{"compound": "substitutional fluorine impurity (F_O) in amorphous In-Ga-Zn-O of composition In:Ga:Zn = 2:1:2", "system": "at an O site originally bonded to Ga at 1.90 Å, Zn at 2.05 Å, Zn at 2.05 Å, Zn at 2.05 Å", "method": "HSE06 hybrid DFT", "remark": "a learned potential made the glass; not checked against measurements; one site in one model", "Fermi level, counted upwards from the conduction band minimum, at which the ion takes two electrons and parts into a neutral O vacancy and a distant ion (charge +1) [eV]": 0.92}
{"compound": "substitutional fluorine impurity (F_O) in amorphous In-Ga-Zn-O of composition In:Ga:Zn = 2:3:1", "system": "at an O site originally bonded to Ga at 1.86 Å, Zn at 2.05 Å, In at 2.10 Å, In at 2.30 Å", "method": "HSE06 hybrid DFT", "remark": "a learned potential made the glass; not checked against measurements; one site in one model", "Fermi level, counted upwards from the conduction band minimum, at which the ion takes two electrons and parts into a neutral O vacancy and a distant ion (charge +1) [eV]": 0.51}
{"compound": "F on O's site in amorphous In-Ga-Zn oxide (In:Ga:Zn = 1:2:1)", "system": "at an O site originally bonded to Ga at 1.82 Å, Ga at 1.85 Å, Ga at 2.09 Å", "method": "r2SCAN meta-GGA", "remark": "a learned potential made the glass; not checked against measurements; one site in one model", "Fermi level, counted upwards from the conduction band minimum, at which the ion takes two electrons and parts into a neutral O vacancy and a distant ion (charge +1) [eV]": 0.49}
{"compound": "substitutional fluorine impurity (F_O) in amorphous In-Ga-Zn-O of composition In:Ga:Zn = 2:1:3", "system": "at an O site originally bonded to Zn at 1.85 Å, Zn at 2.10 Å, In at 2.15 Å", "method": "HSE06 hybrid DFT", "remark": "a learned potential made the glass; not checked against measurements; one site in one model", "Fermi level, counted upwards from the conduction band minimum, at which the ion takes two electrons and parts into a neutral O vacancy and a distant ion (charge +1) [eV]": 0.77}